tetragonal Ni2VSi2 [I4/mmm] | r2SCAN meta-GGA (remark: without LO-TO splitting) | highest Γ-point phonon frequency 588 cm-1
NaLiTeO4 [I-4], +0.8% uniaxial strain along [110] | r2SCAN meta-GGA (remark: without LO-TO splitting) | highest Γ-point phonon frequency 796 cm-1